{"compound": "Mg5Al3", "space_group": "Amm2, orthorhombic", "method": "GGA-PBEsol", "average distance d_avg from Al to the 12 nearest atoms [angstrom]": 3.028}